DFT results

According to PBE0, cubic rubidium hexafluorogermanate has a calculated E_gap of 9.42 eV. According to DFT (PBE), K2CaTe2 in Ibam, #72 has a calculated E_gap of 2.20 eV. According to HSE06 hybrid DFT, Mg3(BO3)F3 in P6_3/m, #176 has a calculated E_gap of 7.59 eV. According to HSE06 hybrid DFT, Ba2SrBi2 in P-3m1, #164 has a calculated E_gap of 0.54 eV.